Calculated properties

TiSi (titanium monosilicide) (space group Cmmm), (010) face, 16.5 Å slab
functional: PBE
remark: doubtful: it includes the strain energy of another functional's geometry
surface energy per unit area: 1.20 J m⁻²

zinc-blende ZnSe (space group F-43m), (110) face, 12.0 Å slab
functional: LDA
remark: doubtful: it includes the strain energy of another functional's geometry
surface energy per unit area: 0.52 J m⁻²
measured: surface energy = 0.6 J/m² ((110) face, fracture energy, fracture experiments)

CdMgTe2 (space group R3m), (11-20) face, 11.4 Å slab
functional: r²SCAN
surface energy per unit area: 0.33 J m⁻²

ZnInAlS4 (space group R3m), (11-20) surface, 5.9 Å film
functional: PET-MAD-S 1.6 (machine-learned potential)
surface energy per unit area: 0.50 J m⁻²

hcp aluminium (space group P6_3/mmc), (10-10) face, 14.8 Å slab
functional: EAM (force field)
surface energy per unit area: 0.93 J m⁻²
measured: Al (Fm-3m): mean surface energy = 1.14 J/m² (in ultra high vacuum or helium)

C14 Os2Y (space group P6_3/mmc), (10-10) face, 13.6 Å slab
functional: r²SCAN
surface energy per unit area: 2.24 J m⁻²

r-Al2Ti, (001) face, 18.2 Å slab
functional: vdW-DF-cx
remark: doubtful: it includes the strain energy of another functional's geometry
surface energy per unit area: 1.96 J m⁻²

Ru2WZr3Si3 (space group Amm2), (010) face, 17.8 Å slab
functional: PET-OMat-S (machine-learned potential)
surface energy per unit area: 2.26 J m⁻²

NiPdGe2 (space group Pmc2_1), (010) face, 6.0 Å slab
functional: BLYP
remark: doubtful: it includes the strain energy of another functional's geometry
surface energy per unit area: 0.81 J m⁻²

WMo2Si6 (space group C222), (001) surface, 6.6 Å film
functional: PBE
remark: doubtful: it includes the strain energy of another functional's geometry
surface energy per unit area: 2.04 J m⁻²

ThSbTe (space group P4/nmm), (100) surface, 6.6 Å film
functional: r²SCAN
surface energy per unit area: 0.84 J m⁻²

theta-Al2Cu (space group I4/mcm), (100) surface, 12.0 Å film
functional: PBEsol
surface energy per unit area: 1.55 J m⁻²